First-principles data

DD-RSH-CAM run on ordered AlSb0.5As0.5 [P-4m2], Co interstitial, an ordered alloy finished: Co–Al nearest-neighbour bond length for charge +2 = 2.76 Å, Co–Al nearest-neighbour bond length for charge +1 = 2.67 Å